First-principles data

bare Pt(111), surface Pt atom (bonded to 9 Pt, and to Cl of the adsorbate; level with the adsorbate-free surface's top heavy atom; one of 6 alike) beside the adsorbed product of the step WCl4* → WCl3* + Cl* (earlier: WCl5 dissociates at its bond to Cl), coverage 0.94 per nm²
functional: PBEsol ΔSCF on r2SCAN+rVV10 geometries
remark: its lab check passed, but had no case like this; the program warned about the relaxation's electronic state; the product may have lower forms
core-level Pt 4f7/2 binding energy (from the Fermi level, calibrated to one measured line): 70.92 eV
core-level Pt 4f7/2 binding-energy shift (relative to the substrate's own line): -0.14 eV